First-principles data

PBE run on As2FeAlO6 (space group R3m, #160) (remark: doubtful: it includes the strain energy of another functional's geometry) finished: energy of formation = -1.51 eV/atom
PBEsol run on Sr2HfSnO6 (space group I4/m), -1.5% biaxial strain in the (001) plane, other dimensions held finished: calculated smallest direct gap = 4.482 eV